Computed values

| Formula | Symmetry | System | Method | Enthalpy relative to the rocksalt structure [meV/atom] |
|---|---|---|---|---|
| GeS | P6<sub>3</sub>mc, No. 186 | under 2 GPa | DFT (PBEsol) | 230.5 |